ScAuGa (space group P31m), substitutional Ni impurity at the Au site (next to 6 Ga and 3 Sc), 1 in every 9 substituted by HSE06 hybrid DFT -> density of states within about 0.4 eV of the Fermi energy 0.209 states/eV per atom
Zr2Ga (space group P63/mmc), (10-10) face, 12.5 Å thin film by HSE12s -> work function φ 3.7 eV
La2ZrO5 (space group Cmcm), substitutional Ca impurity at the La site, 1 in every 8 substituted by DFT (PBEsol) -> computed largest spacing between adjacent energy levels near the Fermi level 3.701 eV, computed energy gap between occupied and unoccupied states 0.000 eV
K6Na6BiSb3 (space group Cm) by r2SCAN meta-GGA (remark: doubtful: it includes the strain energy of another functional's geometry) -> ΔH_mix relative to K3Na3Bi2 (P3m1) and K3Na3Sb2 (P3m1) -0.259 meV atom⁻¹
PtSSe (space group P-3m1) by DFT-LDA -> density of states within about 0.2 eV of the Fermi energy 0.101 states/eV per atom
ordered W1.5Mo1.5Al (space group R32), neutral Mo-site vacancy, 32 atoms per supercell by DFT (PBEsol) -> density of states within about 0.4 eV of the Fermi energy 0.495 states/eV per atom
Ag3Al5 (space group P4/mmm), (110) face, 10.1 Å thin film by r2SCAN meta-GGA -> surface energy σ 1.0 J m-2
Co4ZnSi3 (space group R3) by TM -> net magnetic moment μ 0.3 Bohr magnetons per atom
Li2BaGeO4 (space group I-42m) by rigid-ion Morse (force field) -> Voigt–Reuss–Hill shear modulus 32.16 GPa, E_Hill 84.56 GPa, elastic stiffness coefficient c11 129.1 GPa, elastic stiffness coefficient c12 75.50 GPa, elastic stiffness coefficient c13 42.40 GPa, elastic stiffness coefficient c33 114.0 GPa
ordered Ge2.5Si1.5C3 (space group P1), neutral interstitial Ge, 28-atom supercell, referenced to the pure elements by r2SCAN meta-GGA -> formation energy 4.8 eV
W2Mo8Cr (space group C2/m), (100) surface, 15.3 Å film by r2SCAN meta-GGA -> density of states within about 0.2 eV of the Fermi energy 0.714 states/eV per atom
KClF2 (space group R-3m) by DFT (PBEsol) (remark: without LO-TO splitting) -> highest optical phonon frequency at Γ 462 1/cm
CaZn3Ga (space group I4mm), (100) surface, 8.3 Å film by HSE06 hybrid DFT (remark: doubtful: it includes the strain energy of another functional's geometry) -> surface energy σ 0.9 J m-2
In2Al4P5Sb (space group P3m1), neutral interstitial Al, 36 atoms per supercell by TASK (remark: doubtful: the moment doesn't fit the electron count, so bands are partly filled on this k-mesh) -> net magnetic moment of the simulation cell (spin only) 0.556 μ_B, largest local magnetic moment (spin contribution) 0.061 μ_B
CuAsF5 (space group C2/c), sheet, 1-layer by rVV10 (remark: not the ground state) -> net magnetic moment μ 0.1 Bohr magnetons per atom
TlHF2 (space group I4/mcm) by DFT (PBEsol) (remark: without LO-TO splitting) -> highest optical phonon frequency at Γ 1481 1/cm
ordered LaPtSb0.5P0.5 (space group P3m1), (11-20) face, 8.8 Å thin film by HSE06 hybrid DFT (remark: doubtful: this k-mesh is coarse for a metal) -> ionization potential (IP) 3.9 eV
BaWN3 (space group P1), substitutional C impurity at the N site (site 6 of 6), with 8.33% carbon by HSE06 hybrid DFT -> computed largest spacing between adjacent energy levels near the Fermi level 0.618 eV, computed energy gap between occupied and unoccupied states 0.618 eV, net magnetic moment of the simulation cell (spin only) 1 μ_B, largest local magnetic moment (spin contribution) 0.133 μ_B
MgIrCuAl (space group F-43m), substitutional Pd impurity at the Ir site, 1 in every 8 substituted by DFT-LDA (remark: doubtful) -> density of states within about 0.4 eV of the Fermi energy 0.370 states/eV per atom
HfCuGeSi (space group P4/nmm), neutral interstitial Hf, 32-atom supercell, referenced to the pure elements by r2SCAN meta-GGA (remark: doubtful) -> formation energy 3.3 eV
delta-Al3Ni2, substitutional Hg impurity at the Al site (11-fold site), 1 in every 18 substituted by HISS -> density of states within about 0.4 eV of the Fermi energy 0.222 states/eV per atom
K4As3PH4 (space group P1) by r²SCAN50 (remark: doubtful: it includes the strain energy of another functional's geometry) -> ΔH_mix relative to KPH (P1) and KAsH (P1) 2.476 meV atom⁻¹
ordered ScAl0.5In1.5Te4 (space group C2/m) by r2SCAN meta-GGA -> computed energy band gap 0.0 eV
Zr2PtNi2 (space group P4/mbm) by DFT-LDA (remark: doubtful: it includes the strain energy of another functional's geometry) -> ΔH_f -0.7 eV/atom